LDA+SOC predicts that BaLi3 (Pmmm, #47) (cell parameters taken from BaMg3) (remark: doubtful) has a DOS within ~0.2 eV of EF of 0.806 states/eV per atom and a Fermi-surface average of vF of 3.630 10⁵ m/s. DFT (r2SCAN) gives Mg2PtSi2 (P4/mbm, #127) a DOS within ~0.2 eV of EF of 0.240 states/eV per atom. DFT-PBEsol predicts that Ti3Ga (Pm-3m) has a DOS within ~0.2 eV of EF of 0.935 states/eV per atom, a Drude ħω_p (rms average over x, y and z) of 3.505 eV and an orientation-averaged ρλ product of 12.02 10⁻¹⁶ Ω m². hybrid DFT (HSE06) predicts that ZrMo4 (R-3m) has a DOS within ~0.2 eV of EF of 0.412 states/eV per atom.